| Formula | Symmetry | Functional | Result |
|---|---|---|---|
| Sc2Rh5InB2 | P4/mbm | r²SCAN | unscreened plasma energy of free electrons 2.61 eV; least unscreened plasma energy over polarisations 2.07 eV; lowest plasmon 13.38 eV; sunlight absorbed by an opaque piece 47 %; daylight through a 10 nm film 24 %; width of hyperbolic range 0.00 eV |
| V3W3Al2 | R32, No. 155 | r²SCAN | colour CIELAB (L*) 81; colour CIELAB (a*) 0.00; colour CIELAB (b*) 1; colour CIELAB (C*) 1 |
| AlCrSe3 | Pnma | r²SCAN | effective density of valence states at 300 K 2.9e+20 per cm³; distance to the next valence band of its spin 0.00 eV; distance to the valence top of the other spin 0.08 eV |
| Sr2GeBr6 | P21/c | r²SCAN+rVV10 | field gradient Vzz (Sr) -3.21 ×10²¹ V/m²; field gradient's asymmetry (Sr) 0.38; quadrupole coupling size (Sr) 23.7 MHz; highest NQR line (Sr) 3.90 MHz; field gradient Vzz (Ge) 1.95 ×10²¹ V/m²; field gradient's asymmetry (Ge) 0.90 |
| Sr2YCu2AlO7 | Ima2 | r²SCAN | volume 13 Å³ per atom |
| Mg4Cu2Ga3 | C2/m, No. 12 | r²SCAN | electrons per atom (filled shells, Cu 3d) 9.7; band centre from the Fermi level (filled shells, Cu 3d) -3.84 eV; electrons per atom (filled shells, Ga 4s) 1.5; band centre from the Fermi level (filled shells, Ga 4s) -6.59 eV; electrons per atom (filled shells, Ga 4p) 3.1; band centre from the Fermi level (filled shells, Ga 4p) -3.07 eV |
| Li2BaSe2 | I4/mmm, No. 139 | r²SCAN shifted to the HSE06 gap | refractive index at 589 nm (across c) 2.35; refractive index at 589 nm (along c) 2.37 |
| Ho2Ru2O7 | Fd-3m | r²SCAN | mean spins with what they induce (Ru) 1.86 μB |
| C11H19N3O3 | P1, No. 1 | HSE06 | calculated least direct gap 6.32 eV; calculated band gap with spin-orbit coupling 6.16 eV |
| Ca4As3 | I-43d, No. 220 | r²SCAN+rVV10 | calculated band gap 0.0 eV |
| C6H6ClNO2 | P21/m | r²SCAN with spin–orbit coupling | valence spin splitting 0.00 meV; valence spin splitting coefficient α 0.00 eV Å; conduction spin splitting 0.00 meV; conduction spin splitting coefficient α 0.00 eV Å |
| FeIrO4 | I41md, No. 109 | r²SCAN+U | log moment slope with log volume 0.59; hydrostatic bulk modulus 227 GPa |